| crystal | symmetry | theory | remark | formation enthalpy [eV/atom] |
|---|---|---|---|---|
| Cu₂Sr₄N | I4/mmm, no. 139 | optB88-vdW | doubtful: it includes the strain energy of another functional's geometry | -0.31 |
| NbSi₂C₃ | Imm2, no. 44 | PBEsol | - | 0.10 |